{"formula": "Y3MoRu4", "sg": "P4/mmm", "xc": "PET-OMat-S (machine-learned potential)", "V/N [Å³/atom]": 18.4}
{"formula": "RhCu₃", "sg": "P6̄m2", "xc": "vdW-DF-C09", "V/N [Å³/atom]": 12.2}
{"formula": "In₂SbP", "sg": "P4̄m2", "xc": "PBEsol", "V/N [Å³/atom]": 29.8}
{"formula": "Sc₂SbBi", "sg": "P6₃/mmc", "case": "2 GPa", "xc": "PET-OMat-S (machine-learned potential)", "V/N [Å³/atom]": 26.0}
{"formula": "Mg₅Se₂Te₃", "sg": "I4̄m2", "case": "+1.6% strain applied along the [001] axis", "xc": "optB88-vdW", "V/N [Å³/atom]": 30.9}
{"formula": "Sc₂AlIn", "sg": "Fm3̄m", "xc": "PBEsol", "V/N [Å³/atom]": 20.2}
{"formula": "Na₃InI₂Cl₄", "sg": "P1̄", "xc": "PBEsol", "V/N [Å³/atom]": 29.1}
{"formula": "LaInSe₂", "sg": "Pmn2₁", "xc": "PBEsol", "V/N [Å³/atom]": 25.8}
{"formula": "CaSc₂HfO₆", "sg": "R3̄", "xc": "BLYP", "V/N [Å³/atom]": 14.7}
{"formula": "Ti₂Ta₂SeS", "sg": "Imma", "xc": "rVV10", "V/N [Å³/atom]": 18.5}
{"formula": "Ga₂Al₂Te₅S", "sg": "Cm", "xc": "HSE06+D3(BJ)", "remark": "doubtful: this method may have relaxed the cell to another structure than the given one", "V/N [Å³/atom]": 25.9}
{"formula": "Al₃BN₄", "sg": "P4̄3m", "case": "+0.5% biaxial strain parallel to (110)", "xc": "PET-OMat-S (machine-learned potential)", "V/N [Å³/atom]": 9.5}